Simulation summary

Q: What does DFT-r2SCAN give for lithium diphosphate (P-1)?
A: The bulk modulus is 58 GPa.

Task: estimate the DFT-r2SCAN result for Li4ZnP2 (R3m).
Answer: bulk modulus 54 GPa

Task: estimate the DFT-r2SCAN result for ZrRuSi3 (I4mm).
Answer: bulk modulus 144 GPa

Task: estimate the DFT-r2SCAN result for YNi4B4 (P4_2/n).
Answer: bulk modulus 203 GPa

Task: estimate the DFT-r2SCAN result for PrAgSn (P63mc).
Answer: bulk modulus 71 GPa

Q: What does r2SCAN+rVV10 give for RbAsSe2 (Cc)?
A: The bulk modulus is 15 GPa.

Q: What does r2SCAN+U give for InAlMoO6 (P321)?
A: The bulk modulus is 191 GPa.

Q: What does DFT-r2SCAN give for potassium bicarbonate (P1)?
A: The bulk modulus is 24 GPa.

Task: estimate the DFT-r2SCAN result for B2 PdCu (Pm-3m).
Answer: bulk modulus 174 GPa

Task: estimate the DFT-r2SCAN result for Ba6CdSn3Nb2O18 (I4/m).
Answer: bulk modulus 145 GPa

Q: What does DFT-r2SCAN give for GeSi2O6 (C2)?
A: The bulk modulus is 42 GPa.

Task: estimate the r2SCAN+rVV10 result for RbNaO (P6_3/mmc).
Answer: bulk modulus 38 GPa

Q: What does DFT-r2SCAN give for Y3Os8B6 (Fmmm)?
A: The bulk modulus is 223 GPa.

Task: estimate the DFT-r2SCAN result for SrLaNi4As2P2 (P4/mmm).
Answer: bulk modulus 77 GPa

Q: What does DFT-r2SCAN give for ScCuSn (P6_3mc)?
A: The bulk modulus is 93 GPa.

Task: estimate the DFT-r2SCAN result for MgRh3SiB (P-62m).
Answer: bulk modulus 213 GPa

Task: estimate the DFT-r2SCAN result for RhTaO4 (I41md).
Answer: bulk modulus 249 GPa

Q: What does DFT-r2SCAN give for RbHTe (P-3m1)?
A: The bulk modulus is 10 GPa.

Q: What does DFT-r2SCAN give for SrTm2UO7 (Cmcm)?
A: The bulk modulus is 135 GPa.

Q: What does DFT-r2SCAN give for Ra2DyBiO6 (Fm-3m)?
A: The bulk modulus is 128 GPa.

Q: What does DFT-r2SCAN give for Fe4ZnB4 (P-4m2)?
A: The bulk modulus is 191 GPa.

Task: estimate the DFT-r2SCAN result for CaPtRh2O6 (Cmcm).
Answer: bulk modulus 110 GPa

Task: estimate the DFT-r2SCAN result for SrAuSi3 (I4mm).
Answer: bulk modulus 90 GPa

Q: What does DFT-r2SCAN give for ThAgAsO (P4/nmm)?
A: The bulk modulus is 117 GPa.